{"formula": "zinc-blende gallium(III) arsenide", "sg": "F-43m", "case": "complex formed by a Mg-on-Ga substitution and a Ga vacancy, in the q = -2 charge state", "xc": "r2SCAN", "Bader atomic charge at a single As site (distance to defect centre: 4.3 Å) [e]": -0.89, "⟨q_Bader⟩ over 2 Ga atoms at 4.3 Å from the defect centre [e]": 0.63, "Bader atomic charge at a single Ga site (distance to defect centre: 5.1 Å) [e]": 0.63, "Bader atomic charge at a single Ga site (distance to defect centre: 5.5 Å) [e]": 0.64}